At the HSE06 hybrid DFT level, ordered BaTe0.5Se0.5 (space group P4/mmm, no. 123) shows a volume per atom of 34.6 Å^3/atom.
At the DFT (PBEsol) level, the point defect Au_Pd in Pd4CaGe2 (space group P42/mnm, no. 136) (1 in 16) shows a mean density of states in a window of roughly ±0.4 eV centred on EF of 0.458 states/eV per atom.
At the r2SCAN meta-GGA level, SnZrO4 (space group I41md, no. 109) shows a me* of 0.37 m_e.
According to DFT-LDA, ordered Rb2S0.5Se0.5 (101) (space group P4/mmm, no. 123) (18.0 Å film) has an IP of 3.25 eV.